Simulation summary

B2GP-PLYP-D3(BJ)//ωB97X-D3(BJ) run on gas-phase DEA reaction MnS2 + e⁻ → MnS + S⁻ (remark: not checked against measurements) finished: thermochemical onset at 0 K = 0.86 eV
a collision-limit estimate on ωB97M(2)//PBE0-D3(BJ) run on gas-phase reaction Hf(NMe2)(OiPr)3 → Hf(NMe2)(OiPr)2 + OiPr (remark: not checked against measurements) finished: upper limit of log10 k∞ (k∞ in s⁻¹) at 200 °C = -35.4, upper limit of log10 k∞ (k∞ in s⁻¹) at 300 °C = -25.7, upper limit of log10 k∞ (k∞ in s⁻¹) at 400 °C = -18.9
HSE06-D3(BJ)//r2SCAN+rVV10 run on amorphous HfO2 with 6.7 OH per nm², reaction O-H* + Hf(NEtMe)4 → O-Hf(NEtMe)3* + HNEtMe (Hf(NEtMe)4 = tetrakis(ethylmethylamido)hafnium) at a full inhibitor layer of butanethiol (bound by BuSH + OH* → C4H9S* + H2O; 3.3 per nm²), 1.19 nm² cell (remark: not checked against measurements; a surface atom is drawn up, over an unknown barrier; one patch of a glass that a learned potential made) finished: ΔE_rxn (separated reactants → adsorbed products) = -0.60 eV
DD-r2SCAN run on β-Si3N4, interstitial Fe atom (Fe_i), net spin 2 μB at charge -2 and 1 μB at charge -3 (remark: the same atoms are lower as another defect; may be a broken-symmetry spin state) finished: (2−/3−) level relative to the valence band maximum = 6.38 eV, (2−/3−) level's depth below the conduction band minimum = 0.57 eV
rev-vdW-DF2 run on SiOC(CH3)(CHC(CH3)(O))* → acac* + Si* on the Mo(321) surface, acac: acetylacetonate finished: d(O–Si) at the transition state for the bond being cleaved = 2.11 angstrom, magnitude of the TS imaginary frequency with the slab atoms held fixed = 92 1/cm, net QTAIM charge on the adsorbate in the transition state = -1.45 e, E_ZPE(TS) − E_ZPE(IS) = -0.01 eV
hybrid DFT (HSE06) run on InGaZnO₄ (#10), substitutional technetium on the gallium site, Ga and Zn ordered in rows, charge +3, spin 1/2, about Cs symmetry, nucleus: O with 1 Tc at 1.78 Å and 2 Zn at 2.12 Å, 1.78 Å from the atom with the most spin finished: net p-electron spin within the atom's projector augmented-wave sphere = 0.102 electrons
r2SCAN-D4//ωB97X-D3(BJ) run on gas-phase negative ion formation via e⁻ + WHCl3 → WCl3⁻ + H (remark: not checked against measurements) finished: thermochemical onset at 0 K = 1.14 eV
RPBE on r2SCAN+rVV10 geometries run on a shorted capacitor of wurtzite AlN (0001) between Ti(0001) electrodes, 8 cation planes thick, hcp Ti strained to fit the film, single domain (remark: the same calculation in HSE06 missed its lab check; the electrode is strained by up to 5.9%; an interface reacted) finished: n-type SBH (polarization away from the interface) = 1.78 eV, electron SBH at the interface on the head side of the polarization vector = 2.80 eV, φBp at the interface where P points from the electrode into the film = 2.59 eV, EF − EV at the interface that the polarisation points towards = 1.57 eV